First-principles data

- elementary step Ru(PF2)2* + * → Ru(PF2)* + PF2* on Ru(0001): rev-vdW-DF2 (remark: the saddle has no imaginary mode on a rigid slab) ruthenium-phosphorus distance in the activated complex (bond being broken) 3.43 angstrom, q_ads(TS), net Bader charge -0.23 e, E_ZPE(TS) − E_ZPE(IS) 0.00 eV